First-principles data

Calculations on TlGaF4 [I-4m2] with revPBE yield a calculated energy band gap of 4.43 eV.